Simulation summary

Heusler VMn2Al (space group Fm-3m), (110) surface, 8.1 Å film | r2SCAN (remark: doubtful) | specific surface energy: 1.9 J/m2
AgCrSe2 (silver chromium diselenide) (space group R3m), (11-20)-oriented surface, 7.5 Å thick film | PBE | specific surface energy: 0.4 J/m2
Ni2GaBi (space group Pmc21), (010) surface, 18.0 Å film | RPBE (remark: doubtful: it includes the strain energy of another functional's geometry) | specific surface energy: 0.6 J/m2
CrB-type nickel monoboride, (001)-oriented surface, 7.5 Å thick film | PBE | specific surface energy: 2.5 J/m2